Computed values

crystal & case & method & remark & In 3d binding energy relative to the average for indium in the defect-free film [eV] \\
\hline
InGaZnO$_4$ in the amorphous phase & In atom (neighbours O at 2.04, 2.07, 2.08, 2.19 and 2.27 Å; nearest metal Ga at 2.92 Å; 2.31 Å from the defect) at an O vacancy (charge +2; the missing O was bonded to 2 In and 1 Ga; nearest metals In at 2.3 Å, Ga at 2.9 Å, In at 3.0 Å, Ga at 3.7 Å and Ga at 3.8 Å) & r2SCAN ΔSCF & not checked against measurements; a learned potential made the glass; without the cell's charged background, about 0.2 eV higher per unit of positive charge & 0.09 \\